{"formula": "NbMo5Ir2", "sg": "P-4m2", "case": "neutral Mo monovacancy (VMo) (site 2 of 2), 32-site supercell, all Δμ = 0 relative to the elemental phases", "xc": "HSE06 hybrid DFT", "remark": "doubtful: it includes the strain energy of another functional's geometry", "formation enthalpy [eV]": 1.96}
{"formula": "KTaO3", "sg": "Cmmm", "case": "neutral K monovacancy (VK), 30-site supercell, all Δμ = 0 relative to the elemental phases", "xc": "r2SCAN meta-GGA", "formation enthalpy [eV]": 4.49}
{"formula": "Ca5P3H", "sg": "P63/mcm", "case": "neutral P monovacancy (VP), 36-site supercell, all Δμ = 0 relative to the elemental phases", "xc": "SevenNet-l3i5 (machine-learned potential)", "formation enthalpy [eV]": 2.55}
{"formula": "Pt9ZnSn2", "sg": "P4/mmm", "case": "neutral Zn-on-Pt antisite (site 3 of 4), 24-atom cell, from the pure elements", "xc": "DFT (PBEsol)", "formation enthalpy [eV]": -0.01}